Computed values

Mo₄IrRhCu₂ in P4/mmm was studied in DFT (PBEsol), where its lowest optical phonon at the zone centre (negative if imaginary) equals 88.32 cm⁻¹.

Within HSE06 hybrid DFT, BaPdGa₆ in P4/mmm is found to have a calculated band gap of 0.00 eV.

SrCa₃Ru₂Ga₂ in Cm (+3.38% shear strain between [010] and [100]) was studied in PET-OMAD-S (machine-learned potential), where its energy relative to the unstrained cell equals 1.889 meV/atom and its shear stress equals 0.590 GPa.

Within HSE06 hybrid DFT, MgGeSbAs in Ama2 (C2 order with 58% unlike pairs) is found to have a calculated band gap of 0.00 eV.

Within r2SCAN meta-GGA, FeNbO₃ in R3̄c is found to have a net magnetic moment of 0.60 μB/atom.

Within r2SCAN meta-GGA, K₆Fe₂O₅ in Cm (+1.6% uniaxial strain along [001]) is found to have a mean electron effective mass of 0.93 m_e.

Within HSE06 hybrid DFT, Ba₃Cr₂O₈ in R3̄m (+2.25% biaxial strain in the (10-10) plane) is found to have a net magnetic moment of 0.15 μB/atom.

Rb2PdH6 in Fm-3m (+1% biaxial strain in the (001) plane, other dimensions held) was studied in r2SCAN meta-GGA (remark: doubtful), where its mean electron effective mass equals 0.70 m_e.

Within HSE06+BSE, orthorhombic tridymite (SiO₂) in C222₁ (+2.4% biaxial strain in the (010) plane) is found to have a binding energy of the lowest direct exciton of 1.407 eV and a refractive index at 589 nm with excitons of 1.520. In the lab, unstrained SiO2 (amorphous, fused silica) shows a refractive index of 1.484 (at 313.2 nm). In the lab, unstrained SiO2 (α-quartz, P3121) shows an exciton binding energy of 0.6 eV (single crystal, approximate, absorption edge minus first exciton peak).

Hg₂SeS in P4̄m2 was studied in DFT (PBEsol), where its formation energy equals -0.18 eV/atom.

Fe₉Al₈In₄ in P1 (+1.5% biaxial strain in the (100) plane) was studied in SevenNet-l3i5 (machine-learned potential), where its volume equals 15.2 Å³/atom.

Within DFT (PBEsol), In₇N₃As₃Sb in Imm2 is found to have a volume of 22.7 Å³/atom.

La₂GaTe in P4/mmm was studied in DFT (PBEsol) (remark: without LO-TO splitting), where its highest zone-center phonon frequency equals 164 cm-1.

Within OFR2, Co₈Ge in I4/mmm is found to have a density of states within about 0.2 eV of the Fermi level of 1.037 states/eV per atom, a spin polarisation near the Fermi level of -64.22 % and a largest spin moment on one atom of 1.619 μB.

Within EAM (force field), MoPt₅ in P6̄2m is found to have a lowest optical phonon at the zone centre (negative if imaginary) of 58.80 cm⁻¹.

Within DFT (PBEsol), Cu₂CdGeSe₂Te₂ in C2 (-2.4% biaxial strain in the (010) plane, other dimensions held) is found to have an energy relative to the unstrained cell of 12.46 meV/atom and a mean in-plane stress, positive in tension of -3.363 GPa.

Within MACE-MPA-0 (machine-learned potential), NbV4Rh5 in P4/mmm is found to have a lowest optical phonon at the zone centre (negative if imaginary) of 51.27 cm⁻¹.

Fe₂PtNi₉ in P4/mmm was studied in MACE-MPA-0 (machine-learned potential) (remark: without LO-TO splitting), where its highest zone-center phonon frequency equals 257 cm-1.

Within MACE-MPA-0 (machine-learned potential), RuPtCuAl₆ in P4mm (remark: without LO-TO splitting) is found to have a highest zone-center phonon frequency of 340 cm-1.

Within MACE-MPA-0 (machine-learned potential), RuAl₂ in I4/mmm is found to have a volume of 13.8 Å³/atom.

C₁₂H₆Se₆ in C2/c (at 2 GPa) was studied in r²SCAN+D3(BJ), where its density equals 3.255 g/cm³, its mean distance to the nearest neighbour equals 1.357 Å, its shortest distance from Se to its first shell of neighbours equals 1.849 Å and its longest distance from Se to its first shell of neighbours equals 1.920 Å.

Zn₃HgSe₂Te₂ in Amm2 was studied in DFT (PBEsol), where its formation energy equals -0.41 eV/atom.

Within DFT (PBEsol), Au₄CuBi₄ in I4̄2m (at 6 GPa) is found to have a density of states within about 0.2 eV of the Fermi level of 0.439 states/eV per atom.

Within rVV10, SnS in Cmcm (on the lattice of ZnS) is found to have a density of states within about 0.2 eV of the Fermi level of 0.305 states/eV per atom and a mean Fermi velocity of 5.434 10⁵ m/s.

Within GW (G0W0 from HSE06), SnWO₅ in C2 (+3% uniaxial strain along [010]) is found to have a calculated smallest direct gap of 4.624 eV.

Within r²SCAN+SOC, Ru3Pt in Imm2 is found to have a calculated band gap of 0.00 eV.

MgTiN₂ in I4̄2d was studied in r2SCAN meta-GGA, where its volume equals 12.5 Å³/atom.

Zr₂PdAg₃Al₂ in P3m1 was studied in DFT (PBEsol), where its density of states within about 0.2 eV of the Fermi level equals 0.504 states/eV per atom.

Within CHGNet 0.3.0 (machine-learned potential), Hf₂Ti₄NiSb in Pm (+1.6% biaxial strain in the (100) plane) is found to have an energy relative to the unstrained cell of 6.016 meV/atom and a mean in-plane stress, positive in tension of 3.236 GPa.

Mg₂Cd₂S₃Se in Pmm2 was studied in DFT (PBEsol) (remark: without LO-TO splitting), where its highest zone-center phonon frequency equals 340 cm-1.

Within DFT (PBEsol), CrAu5As in P4/mmm (remark: not the ground state) is found to have a density of 14.75 g/cm³, a mean distance to the nearest neighbour of 2.759 Å, a lattice constant c of 7.655 Å and a mean distance from the Au site to its first shell of neighbours of 2.832 Å.

Within DFT-LDA, Sn₄TeS₇ in P3m1 is found to have a bulk modulus of 38 GPa.